formula, case, functional, remark, As 3d binding energy shift relative to defect-free bulk in the initial-state approximation (single atom 0.8 Å from the defect centre) [eV], As 3d binding energy shift relative to defect-free bulk in the initial-state approximation (single atom 2.3 Å from the defect centre) [eV], "ΔEB(As 3d) relative to the perfect crystal (initial state, mean of 3 atoms 4.0 Å from the defect centre) [eV]", "ΔEB(As 3d) relative to the perfect crystal (initial state, mean of 3 atoms 4.2 Å from the defect centre) [eV]"
zinc-blende GaAs, "complex of arsenic on the gallium site and an interstitial hydrogen atom, charge state +1", DFT-r2SCAN, such values missed their lab check; one k-point can split like atoms by about 0.3 eV, 0.19, 1.42, 0.74, 0.12